DFT results

compound & symmetry & system & theory & remark & result \\
\hline
PbBrI & R-3m & ε_biax = +2% in the (0001) plane & rVV10 & - & min. optical phonon freq. at Γ (imag. as negative) 19.36 cm^-1 \\
K2ThBr6 & P-31m & +1% strain applied along the [11-20] axis & rVV10 & without LO-TO splitting & highest phonon wavenumber at q = 0 (without LO–TO splitting) 170 cm^-1 \\
In4AlP4Sb & R3m & - & DFT (PBEsol) & - & formation energy per atom -0.19 eV per atom \\
KHf2N3 & P-3m1 & - & mBEEF & - & hole effective mass mh* harmonically averaged over directions 0.465 mₑ \\
MoTi8 & I4/mmm & - & PET-OMat-S (machine-learned potential) & - & min. optical phonon freq. at Γ (imag. as negative) -90.00 cm^-1 \\
Sn3SeTe2 & P-3m1 & - & r2SCAN meta-GGA & - & compression modulus 47 GPa \\
V3W5 & Im-3m & - & r2SCAN meta-GGA & - & mean atomic volume 14.8 Å3/atom \\
Ga5P4Bi & R3m & - & HSE06 hybrid DFT & - & formation energy per atom -0.33 eV per atom \\